Calculated properties

Compound & Space group & System & Method & min. optical phonon freq. at Γ (imag. as negative) [cm^-1] \\
\hline
L12 Ni3Pd & Pm-3m & - & DFT (LDA) & 175.2 \\
L10 TaIr & - & +1% uniaxial strain along [100] & hybrid DFT (HSE06) & 123.7 \\
AgCuMgSnTe4 & I-4 & -2% uniaxial strain along [001] & MACE-MPA-0 (machine-learned potential) & 38.30 \\
CN & Pnnm & +1% uniaxial strain along [010], other dimensions held & DFT (r2SCAN) & 296.3 \\
In4BAs2PSb2 & Cm & -1.6% biaxial strain in the (001) plane & MACE-MPA-0 (machine-learned potential) & 44.97 \\
N2O & Pnma & at 2 GPa & rVV10 & 35.12 \\
ZnAgCu & I4mm & - & hybrid DFT (HSE06) & 125.3 \\
Zr2S & P63/mmc & +1.5% uniaxial strain along [0001] & HSEsol & 84.12 \\